First-principles data

HSE06 ΔSCF on HSE06+D3(BJ) geometries run on a-HfO₂ on monolayer WSe₂, Hf atom (bonded to 7 O at 1.78 to 2.57 Å; 1.8 Å from the defect's centre; 2.4 Å into the amorphous HfO2 from the interface) at an O dangling bond (backed by one Hf) (charge -1; 1.0 Å into the amorphous HfO2 from the interface) in a stack (remark: atoms' shifts narrowly missed their lab check; one small model of the interface; the frozen core made Hf's shifts 21% too large in test molecules) finished: core-level Hf 4f binding-energy shift (relative to the mean line inside the amorphous HfO2 without the defect) = -1.55 eV